Calculated properties

When tetragonal NiPZn in I4/mmm is calculated with PET-OMat-S (machine-learned potential) (remark: without LO-TO splitting), the maximum zone-center phonon frequency (no LO-TO splitting) is 374 1/cm.
We ran DFT (PBEsol) on trigonal As2SeTh2 in P-3m1 and found that its bulk modulus is 87 GPa.
When hexagonal AgAsY in P-6m2 (lattice parameters set to YPdAs values) is calculated with r2SCAN meta-GGA, the ρλ figure of merit for basal-plane transport is 16.02 10⁻¹⁶ Ω m² and the ρ × λ parallel to the c axis is 14.14 10⁻¹⁶ Ω m².
We ran SevenNet-l3i5 (machine-learned potential) on monoclinic AuClCs3I2K in Pm (remark: without LO-TO splitting) and found that its maximum zone-center phonon frequency (no LO-TO splitting) is 104 1/cm.
When tetragonal Ag3Al4Au in I4mm is calculated with optB88-vdW, the density of states within about 0.4 eV of the Fermi energy is 0.256 states/eV per atom.
We ran optB88-vdW on hexagonal germanium disulfide in P6_3/mmc (remark: doubtful: it includes the strain energy of another functional's geometry) and found that its total energy with respect to the I-42d structure is 411.3 meV atom⁻¹.
We ran DFT (PBEsol) on hexagonal AgCuRb2Te2 in P-6m2 and found that its bulk modulus is 29 GPa.
When tetragonal As4HgSn2Zn in I-4 (lattice parameters set to HgZnSn2Sb4 values) is calculated with r2SCAN meta-GGA (remark: without LO-TO splitting), the maximum zone-center phonon frequency (no LO-TO splitting) is 171 1/cm.
When monoclinic SSeTa in P2/m (lattice parameters set to PtSeS values) is calculated with r2SCAN+rVV10, the lowest optical-branch frequency at the BZ center (negative for an imaginary mode) is 34.59 1/cm.
We ran r2SCAN+D3(BJ) on rhombohedral Ba2Br3H3O3Sr in R3 (-1% strain applied along the [11-20] axis) and found that its average electronic part of the relative permittivity is 3.031 and its mean long-wavelength refractive index is 1.741.
When monoclinic Cd3S3Te2Zn2 in C2 is calculated with PBEsol+D3(BJ) (remark: doubtful: it includes the strain energy of another functional's geometry), the excess enthalpy over a mechanical mixture of C2 Zn5S3Te2 and C2 Cd5S3Te2 is 4.680 meV atom⁻¹.
When rhombohedral Cd3Hg2Te7Zn2 in R3m is calculated with Stillinger-Weber (force field), the Voigt–Reuss–Hill shear modulus is 18.34 GPa, the isotropic Young's modulus in the Voigt–Reuss–Hill (VRH) scheme is 48.58 GPa, the single-crystal elastic constant C11 is 76.14 GPa, the single-crystal elastic constant C12 is 34.77 GPa, the single-crystal elastic constant C13 is 30.34 GPa and the single-crystal elastic constant C33 is 71.49 GPa.
When AgHg2InSe4 in I-42m is calculated with DFT (PBEsol), the single-crystal elastic constant C44 is 21.33 GPa, the νH is 0.375, the polycrystalline longitudinal sound velocity is 3.218 km/s, the isotropic aggregate VS is 1.440 km/s and the Debye temperature derived from elastic moduli is 159.2 K.
When TaPt3 in Pm-3m is calculated with r2SCAN-L, the calculated VBM–CBM gap is 0.0 eV.
We ran MACE-MPA-0 (machine-learned potential) on Ni3ZnSi2 in P6/mmm and found that its Voigt–Reuss–Hill shear modulus is 84.40 GPa, its isotropic Young's modulus in the Voigt–Reuss–Hill (VRH) scheme is 213.8 GPa, its single-crystal elastic constant C11 is 252.4 GPa, its single-crystal elastic constant C12 is 86.81 GPa, its single-crystal elastic constant C13 is 85.49 GPa and its single-crystal elastic constant C33 is 374.1 GPa.
When VReS3Te in P3m1 is calculated with r2SCAN+D3(BJ) (remark: doubtful: a missing or small moment may come from starting with too little spin, or none), the lowest optical-branch frequency at the BZ center (negative for an imaginary mode) is 37.08 1/cm.